HSE06 hybrid DFT run on Mg3Zn3S2TeSe3 [Cm] finished: average electron effective mass = 0.19 m0
r2SCAN meta-GGA run on Ba3SrC8 [C2] finished: mean Ba–neighbor distance (8 nearest neighbors) = 3.044 angstrom, mean Sr–neighbor distance (8 nearest neighbors) = 2.914 angstrom
HISS run on C15 TaV2 [Fd-3m], +0.8% biaxial strain in the (111) plane finished: average DOS within approximately ±0.2 eV of the Fermi level = 1.023 states/eV per atom, strain energy = -0.290 meV/atom, direction-averaged in-plane stress σip (positive for tension) = 0.261 GPa
r2SCAN meta-GGA run on Hf2ZrTi3N6 [C2/m], at 12 GPa (remark: without LO-TO splitting) finished: top zone-centre optical mode = 585 1/cm